LAK on r2SCAN geometries run on amorphous In-Ga-Zn oxide (In:Ga:Zn = 3:2:1), H atom (neighbours Ga at 1.68 Å (which has 3 O), In at 1.92 Å (5 O); nearest O at 2.46 and 2.74 Å; H at 2.17 Å) at an O vacancy holding two H (charge 0; as two H on metals; the missing O was bonded to 2 In and 2 Ga; nearest metals Ga at 1.6 Å, Ga at 1.9 Å, In at 2.9 Å, In at 3.4 Å and In at 3.5 Å) (remark: such values missed their lab check, which had only other elements; a learned potential made the glass; includes a lasting rearrangement of the glass) finished: ²H quadrupole coupling constant C_Q = 0.066 MHz, ηQ = 0.29
LAK on r2SCAN geometries run on amorphous ternary oxide containing indium and zinc in a mole ratio of 2 to 1, H atom (neighbours Zn at 1.67 Å (which has 3 O), In at 2.07 Å (5 O); nearest O at 2.67 and 2.75 Å) at interstitial H (charge -1; as H on metal; nearest metals Zn at 1.7 Å, In at 2.1 Å, In at 3.0 Å, Zn at 3.3 Å and In at 3.9 Å) (remark: such values missed their lab check, which had only other elements; a learned potential made the glass; usually not the lowest form at this charge) finished: ²H quadrupole coupling constant C_Q = 0.041 MHz, ηQ = 0.78
HSE06 on r2SCAN geometries run on a-InGaZnO (In:Ga:Zn = 1:4:1), H atom (of a hydroxyl; nearest O at 0.970 and 2.46 Å; its O has Zn at 2.01 Å (which has 4 O), In at 2.27 Å (5 O), In at 2.62 Å (7 O)) at interstitial H (charge +1; as a hydroxyl; nearest metals Zn at 2.4 Å, In at 2.7 Å, In at 2.8 Å, Zn at 2.9 Å and Ga at 3.2 Å) (remark: such values missed their lab check, which had only other elements; a learned potential made the glass) finished: ²H quadrupole coupling constant C_Q = 0.294 MHz, ηQ = 0.02
LAK on r2SCAN geometries run on amorphous ternary oxide containing gallium and zinc in a mole ratio of 5 to 1, H atom (of a hydroxyl; nearest O at 1.019 and 1.48 Å; its O has Ga at 1.94 Å (which has 3 O), Ga at 2.03 Å (6 O), Zn at 2.10 Å (5 O)) at interstitial H (charge -1; as a hydroxyl; nearest metals Zn at 2.5 Å, Ga at 2.5 Å, Ga at 2.6 Å, Ga at 2.6 Å and Ga at 2.8 Å) (remark: such values missed their lab check, which had only other elements; a learned potential made the glass; metals trap two of the electrons) finished: ²H quadrupole coupling constant C_Q = 0.144 MHz, ηQ = 0.05
HSE06 on r2SCAN geometries run on amorphous ternary oxide containing indium and gallium in a mole ratio of 1 to 5, H atom (of a hydroxyl; nearest O at 0.977 and 1.95 Å; its O has Ga at 1.90 Å (which has 4 O), Ga at 2.06 Å (5 O)) at interstitial H (charge +1; as a hydroxyl; nearest metals Ga at 2.4 Å, Ga at 2.6 Å, Ga at 2.9 Å, Ga at 2.9 Å and In at 3.1 Å) (remark: such values missed their lab check, which had only other elements; a learned potential made the glass; includes a lasting rearrangement of the glass) finished: ²H quadrupole coupling constant C_Q = 0.259 MHz, ηQ = 0.05
r²SCAN run on amorphous In-Ga-Zn oxide (In:Ga:Zn = 3:1:1), H atom (neighbours Zn at 1.72 Å (which has 4 O), In at 1.76 Å (4 O); nearest O at 2.22 and 2.64 Å) at interstitial H (charge -1; as H on metal; nearest metals Zn at 1.7 Å, In at 1.8 Å, Zn at 2.8 Å, Ga at 3.1 Å and In at 3.2 Å) (remark: such values missed their lab check, which had only other elements; a learned potential made the glass; usually not the lowest form at this charge) finished: ²H quadrupole coupling constant C_Q = 0.068 MHz, ηQ = 0.32